First-principles data

crystal	symmetry	system	functional	minimum optical phonon frequency ω_min at the Γ point (imaginary modes negative) [cm-1]
InAl2As2Sb	Cm	-	PET-OMAD-S (machine-learned potential)	56.01
C6H2F4	P2_1/c, monoclinic	P = 2 GPa	r2SCAN+D3(BJ)	47.79
V2Fe	I4/mmm, tetragonal	-	PBEsol	201.3
Sr2SbI	R-3m, rhombohedral	-	PET-OMat-S (machine-learned potential)	41.66
Ba2Cu2STeF2	P4mm, tetragonal	-	PET-MAD-S 1.6 (machine-learned potential)	31.44
α-NbO2	I41/a	-	HSE06	75.68
Ta4Nb7	P-1, triclinic	-	PET-MAD-S 1.6 (machine-learned potential)	46.01
Ca2Y3TiO8	Cm	-	MACE-MPA-0 (machine-learned potential)	46.20
Ti4Mo3	R-3m, rhombohedral	-	PBEsol	88.03
In4GaSb5	R-3m, rhombohedral	-	PET-MAD-S 1.6 (machine-learned potential)	37.56
Y5NiSe4	I4/m, tetragonal	-	PBEsol	77.99
BaAg2ZnSi	Imm2	-	PET-MAD-S 1.6 (machine-learned potential)	29.98
Mn4Co3Ni	P4/mmm, tetragonal	-	PET-OMat-S (machine-learned potential)	104.4
Ga5Al2P3Sb4	R3m, rhombohedral	-	MACE-MPA-0 (machine-learned potential)	28.77
C18H14O2Se2	P-1	at 2 GPa	rVV10	53.91
UCo2Ge2	I4/mmm, tetragonal	(001)-plane biaxial strain: +2.4%	SevenNet-l3i5 (machine-learned potential)	-29.13